transition-state theory on HSE06-D3(BJ)//r2SCAN+rVV10 predicts that tricarbonyl(2,3-dimethylbutadiene)ruthenium adsorbed on OH-functionalized 4H-SiC(0001) with one group on each top-layer Si atom (0.98 nm² cell) (remark: not checked against measurements; on the hexagonally stacked one of this polytype's two terraces) has a lg(k_des/s⁻¹), molecular desorption, T = 150 °C of 11.9. r2SCAN+rVV10 predicts that Mo(CO)6 adsorbed on α-cristobalite SiO2(101) surface with 4.9 Si-H groups per nm² (1.63 nm² cell) (remark: not checked against measurements) has an adsorption energy for molecular (undissociated) adsorption, negative if favorable of -0.41 eV. HSE06-D3(BJ)//r2SCAN+rVV10 gives the reaction F* + MoCl5 → Cl* + MoFCl4 on amorphous Al2O3 with 7.2 × 10¹⁴ F atoms/cm² (1.11 nm² cell) (remark: not checked against measurements; one patch of a glass that a learned potential made; other bonds change too; the slab has a lower form) a reaction energy to the adsorbed products, relative to the separated reactants of -1.68 eV, an energy of the separated products relative to the separated reactants of 1.29 eV and an energy required to desorb the gaseous product of 2.98 eV. transition-state theory on r2SCAN+rVV10 gives the reaction C8H17S* + H* → OctSH at a full inhibitor layer of 1-octanethiol (bound by OctSH + OH* → C8H17S* + H2O; 4.2 per nm²) on amorphous HfO2 with 6.7 OH per 100 Å² of surface (1.19 nm² cell) (remark: this method missed its lab check on layers' densities and losses; one patch of a glass that a learned potential made; the loss may only thin the layer) a base-10 logarithm of the per-site net rate in s⁻¹ at 150 °C, assuming no competing reactions of 3.5, a base-10 logarithm of the per-site net rate in s⁻¹ at 250 °C, assuming no competing reactions of 6.7, a base-10 logarithm of the per-site net rate in s⁻¹ at 350 °C, assuming no competing reactions of 8.7 and a base-10 logarithm of the per-site net rate in s⁻¹ at 450 °C, assuming no competing reactions of 9.8. transition-state theory on optB88-vdW//r2SCAN+rVV10 gives the reaction [C4H9S]* + HfCl4 → Cl* + [C4H9S]HfCl3* at a full inhibitor layer of butanethiol (bound by BuSH + OH* → C4H9S* + H2O; 5.5 per nm²) on hydroxylated w-ZnO(0001) with 5.6 bridging OH nm⁻² (1.44 nm² cell, gas at 10 Pa) (remark: not checked against measurements; from a constrained structure, not a true saddle; the polar slab has an unscreened field; the top may be a constrained point on the way into the layer; the top of the way in, as none of the reaction's own was located; with estimated vibrations) an Arrhenius parameter Ea for the rate constant from the adsorbed state at 250 °C of 2.42 eV, a decadic logarithm of the rate coefficient in s⁻¹ for reaction out of the adsorbed state at 250 °C of -11.6 and a log₁₀ of the forward reaction rate per surface site (s⁻¹) at 250 °C, back reaction ignored of -20.7. optB88-vdW//r2SCAN+rVV10 predicts that the reaction C2H6ClSi* → CH3* + CH3ClSi* at a full inhibitor layer of dichlorodimethylsilane (bound by SiMe2Cl2 → SiC2H6Cl* + Cl*; 1.7 per nm²) on bare TiN(100) (1.78 nm² cell) (remark: r2SCAN+rVV10 missed its lab check on layers' densities and losses; the products may lie far above their lowest places) has a ΔE_rxn (adsorbed products) of 1.33 eV. transition-state theory on HSE06-D3(BJ)//r2SCAN+rVV10 predicts that the reaction O-H* + Ru(tmm)(CO)3 → O-Ru(CO)3(tmm·H)* (Ru(tmm)(CO)3 = tricarbonyl(trimethylenemethane)ruthenium) on Si(100)-(2×1) with one Si–OH and one Si–H per dimer and all Si–OH sites along the same edge of the row (1.18 nm² cell, gas at 10 Pa) (remark: r2SCAN+rVV10 missed its lab check on sticking probabilities) has an Arrhenius parameter Ea for the rate constant from the adsorbed state at 250 °C of 1.05 eV, a decadic logarithm of the rate coefficient in s⁻¹ for reaction out of the adsorbed state at 250 °C of 2.1, a log10 of the back-reaction rate constant in s⁻¹ at 250 °C of 3.3 and a log₁₀ of the forward reaction rate per surface site (s⁻¹) at 250 °C, back reaction ignored of -6.2. rev-vdW-DF2//r2SCAN+rVV10 predicts that the reaction [CHO2]* + Ru(tmm)(CO)3 → [CHO2]Ru(tmm)(CO)2* + CO (Ru(tmm)(CO)3 = tricarbonyl(trimethylenemethane)ruthenium) at a full inhibitor layer of HCOOH (bound by HCOOH → CHO2* + ½ H2; 6.7 per nm²) on bare Cu(111) surface (1.48 nm² cell) (remark: not checked against measurements; an unconfirmed saddle) has an apparent activation energy relative to the separated reactants of 1.32 eV and an activation energy Ea referenced to the adsorbed state of 1.75 eV. r2SCAN+rVV10 predicts that the reaction [C6H13S]* + MoO2Cl2 → Cl* + [C6H13S]MoO2Cl* at a full inhibitor layer of hexanethiol (bound by HexSH → C6H13S* + ½ H2; 5.9 per nm²), less one molecule per cell, on bare Mo(110) surface (1.54 nm² cell) (remark: not checked against measurements; the reference layer relaxed to a lower form; the top may be a constrained point on the way into the layer) has an apparent activation energy relative to the separated reactants of 0.14 eV. optB88-vdW//r2SCAN+rVV10 gives bis(N,N'-diisopropylacetamidinato)cobalt adsorbed on bare Ru(0001) surface (1.57 nm² cell) (remark: not checked against measurements; the adsorbed molecule has a nearly broken bond) an adsorption energy for molecular (undissociated) adsorption, negative if favorable of -3.79 eV. transition-state theory on rev-vdW-DF2//r2SCAN+rVV10 (no better than guessing on published processes) predicts that the initial uptake of MoOCl4 with no inhibitor on clean Ru(0001) surface versus an a-SiO2 surface with 4.1 OH groups per nm² (precursor at 10 Pa) (remark: this method missed its lab check on sticking probabilities; first steps on ideal surfaces, not a film's selectivity; one patch of a glass that a learned potential made; the slab has a lower form; this approach missed its lab check on selectivity; uptake on Ru(0001) may be too high) has a log10 of the ratio of the uptake rate on Ru(0001) to that on SiO2 at 250 °C of 2.3, a log10 of the ratio of the uptake rate on Ru(0001) to that on SiO2 at 400 °C of 2.9 and a log10 of the ratio of the uptake rate on Ru(0001) to that on SiO2 at 550 °C of 3.2. rev-vdW-DF2//r2SCAN+rVV10 gives tetrakis(dimethylamido)hafnium adsorbed on a full inhibitor layer of acetic acid (bound by AcOH → C2H3O2* + H*; 3.2 per nm²), less one molecule per cell, on clean C54-TiSi2(001) surface (1.57 nm² cell) (remark: not checked against measurements; the slab has a lower form) an adsorption energy for molecular (undissociated) adsorption, negative if favorable of -1.96 eV. r2SCAN+rVV10 gives the reaction MoCl5 → MoCl4* + Cl* at a full inhibitor layer of butanal (bound by butanal → C4H7O* + ½ H2; 5.4 per nm²) on bare Pt(111) (1.67 nm² cell) (remark: the inhibitors move aside, over an unknown barrier; the reference layer relaxed to a lower form) a TS bond length of the reacting Mo–Cl pair of 2.94 Å and a TS bond length of the reacting Cl–Pt pair of 2.62 Å. transition-state theory on r2SCAN+rVV10 gives the reaction Mo(PhEt)(PhEt·H)* + H2 → MoH(PhEt)* + PhEt·H2 on a-Ta2O5 at 4.7 OH nm⁻² with surface-bound O-Mo(PhEt)(PhEt·H)* from the bis(ethylbenzene)molybdenum + O-H* step that moves H onto a PhEt ring (1.27 nm² cell, gas at 10 Pa) (remark: not checked against measurements; a lower path may exist; a structure isn't fully relaxed; includes a rearrangement of the surface; one patch of a glass that a learned potential made; the precursor's own reaction is doubtful; the reference surface isn't in its lowest form; the saddle may be that of another motion; the slab has a lower form; the surface rearranged as it relaxed) an Arrhenius parameter Ea for the rate constant from the adsorbed state at 250 °C of 1.04 eV, a log10 A (s⁻¹), reaction from the adsorbed state, 250 °C of 13.3 and a decadic logarithm of the rate coefficient in s⁻¹ for reaction out of the adsorbed state at 250 °C of 3.3. rev-vdW-DF2//r2SCAN+rVV10 predicts that dimethylbis(methylcyclopentadienyl)hafnium adsorbed on native oxide of molybdenum, modeled as amorphous MoO3 with 4.1 OH per nm² (1.46 nm² cell) (remark: not checked against measurements; one patch of a glass that a learned potential made) has an adsorption energy for molecular (undissociated) adsorption, negative if favorable of -0.80 eV. transition-state theory on optB88-vdW//r2SCAN+rVV10 predicts that the reaction Hf(NMe2)4 → Hf(NMe2)3* + NMe2* (Hf(NMe2)4 = tetrakis(dimethylamido)hafnium) at a full inhibitor layer of aniline (bound by aniline → C6H6N* + ½ H2; 3.9 per nm²), less one molecule per cell, on bare cubic TaN(100), distorted (1.54 nm² cell, gas at 10 Pa) (remark: not checked against measurements; a structure isn't fully relaxed; an upper limit; from a constrained structure, not a true saddle; its electronic state is in doubt; the final products' energy is unknown; the ideal slab's distortion is peculiar to this cell; the true top may be higher; with estimated vibrations) has a base-10 logarithm of the per-site net rate in s⁻¹ at 150 °C, assuming no competing reactions of -31.4, a base-10 logarithm of the per-site net rate in s⁻¹ at 250 °C, assuming no competing reactions of -26.7 and a base-10 logarithm of the per-site net rate in s⁻¹ at 350 °C, assuming no competing reactions of -23.5. transition-state theory on r2SCAN+rVV10 predicts that the reaction O-H* + HfCl4 → O-HfCl3* + HCl at a full inhibitor layer of trimethoxy(propyl)silane (bound by Si(nPr)(OMe)3 + H* → SiC5H13O2* + CH4O; 2.0 per nm²) on amorphous WO3 surface bearing 4.1 OH groups per square nanometer, a model of the native oxide on W metal (1.46 nm² cell, gas at 10 Pa) (remark: not checked against measurements; a higher saddle may lie on the way; an unconfirmed saddle; one patch of a glass that a learned potential made; with estimated vibrations) has an Arrhenius parameter Ea for the rate constant from the adsorbed state at 250 °C of 1.22 eV, a log10 A (s⁻¹), reaction from the adsorbed state, 250 °C of 13.1, a decadic logarithm of the rate coefficient in s⁻¹ for reaction out of the adsorbed state at 250 °C of 1.3, a log10 of the back-reaction rate constant in s⁻¹ at 250 °C of 4.1 and a log10 γ (γ = reaction probability per collision) at 250 °C of -7.6. transition-state theory on optB88-vdW//r2SCAN+rVV10 predicts that tetrakis(dimethylamido)hafnium adsorbed on a full inhibitor layer of (dimethylamino)trimethylsilane (bound by SiMe3(NMe2) + H* → SiC3H9* + C2H7N; 2.5 per nm²) on amorphous Si2N2O with 1.7 NH2, 3.4 OH and 3.4 NH per nm² (1.18 nm² cell, gas at 10 Pa) (remark: not checked against measurements; one patch of a glass that a learned potential made; the slab has a lower form; with estimated vibrations) has a log10 θeq of the intact molecule at 250 °C, neglecting reactions of -7.1. r2SCAN+rVV10 gives the reaction O-H* + SiMe2(NMe2)2 → O-SiMe2(NMe2)* + HNMe2 (SiMe2(NMe2)2 = bis(dimethylamino)dimethylsilane) on Co native oxide surface model: wurtzite CoO(0001), 5.7 OH/nm², all bridging (1.40 nm² cell) an atoms-in-molecules (AIM) charge of the reacting O atom at the transition state of -1.26 e, an atoms-in-molecules (AIM) charge of the reacting H atom at the transition state of 0.52 e, an atoms-in-molecules (AIM) charge of the reacting Si atom at the transition state of 3.04 e and an atoms-in-molecules (AIM) charge of the reacting N atom at the transition state of -1.37 e. transition-state theory on optB88-vdW//r2SCAN+rVV10 gives the reaction O-H* + Hf(NMe2)4 → O-Hf(NMe2)3* + HNMe2 (Hf(NMe2)4 = tetrakis(dimethylamido)hafnium) at a full inhibitor layer of aniline (bound by aniline + OH* → C6H6N* + H2O; 3.3 per nm²), less one molecule per cell, on OH-terminated hexagonal La2O3(0001) at a coverage of 10.0 OH nm⁻² (1.20 nm² cell, gas at 10 Pa) (remark: not checked against measurements; the slab has a lower form; the surface has many forms, and lower ones may exist; with estimated vibrations) a decadic logarithm of the rate coefficient in s⁻¹ for reaction out of the adsorbed state at 250 °C of -1.9. transition-state theory on r2SCAN+rVV10 predicts that the reaction Hf(NMe2)4 → C8H23HfN4* + H* (by C-H scission; Hf(NMe2)4 = tetrakis(dimethylamido)hafnium) at a full inhibitor layer of (dimethylamino)trimethylsilane (bound by SiMe3(NMe2) → SiC5H14N* + ½ H2; 2.0 per nm²) on bare Rh(111) (0.99 nm² cell, gas at 10 Pa) (remark: not checked against measurements; assumes that the H is carried off; r2SCAN+rVV10's magnetism here may be an artefact; with estimated vibrations) has a base-10 logarithm of the per-site net rate in s⁻¹ at 150 °C, assuming no competing reactions of -3.0, a base-10 logarithm of the per-site net rate in s⁻¹ at 250 °C, assuming no competing reactions of -3.8 and a base-10 logarithm of the per-site net rate in s⁻¹ at 350 °C, assuming no competing reactions of -4.2. transition-state theory on optB88-vdW//r2SCAN+rVV10 gives dimethylbis(methylcyclopentadienyl)hafnium adsorbed on a full inhibitor layer of bis(dimethylamino)dimethylsilane (bound by SiMe2(NMe2)2 → SiC4H12N* + C2H6N*; 1.3 per nm²), less one molecule per cell, on bare W(110) (1.48 nm² cell) (remark: not checked against measurements; the inhibitors move aside, over an unknown barrier; with estimated vibrations) an Arrhenius desorption activation energy of the intact molecule at 250 °C of 1.66 eV, a lg(k_des/s⁻¹), molecular desorption, T = 150 °C of 0.4, a lg(k_des/s⁻¹), molecular desorption, T = 250 °C of 4.2 and a lg(k_des/s⁻¹), molecular desorption, T = 350 °C of 6.7. r2SCAN+rVV10 gives the reaction [C4H9S]* + Hf(NMe2)4 → NMe2* + [C4H9S]Hf(NMe2)3 (Hf(NMe2)4 = tetrakis(dimethylamido)hafnium) at a full inhibitor layer of butanethiol (bound by BuSH → C4H9S* + H*; 4.4 per nm²), less one molecule per cell, on NiSi(010) (bare, space group Pnma, shortest axis b) (1.13 nm² cell) (remark: not checked against measurements; crowded by its periodic images; from a constrained structure, not a true saddle; the reference layer relaxed to a lower form; the slab has a lower form) an activation energy Ea referenced to the adsorbed state of 1.80 eV. transition-state theory on optB88-vdW//r2SCAN+rVV10 gives the reaction Ge-H* + MoOCl4 → Ge-MoOCl3* + HCl on Si0.5Ge0.5(100)(2×1) at 1 ML H coverage (one H on each dimer atom) (1.22 nm² cell, gas at 10 Pa) (remark: r2SCAN+rVV10 missed its lab check on sticking probabilities; an electron probably moves on adsorption; one random arrangement of the alloy; with estimated vibrations) an Arrhenius parameter Ea for the rate constant from the adsorbed state at 250 °C of 0.87 eV and a decadic logarithm of the rate coefficient in s⁻¹ for reaction out of the adsorbed state at 250 °C of 4.7.